First-principles data

180° DW on (11-20) in wurtzite-type Ga₀.₅₀₀Sc₀.₅₀₀N, armchair IDB, one random alloy configuration, 240 sites; PBEsol on r²SCAN+rVV10 geometries (remark: not checked against measurements); wall energy: 170 mJ/m²; mean barrier for the wall to move one step, held flat: 95 mJ/m²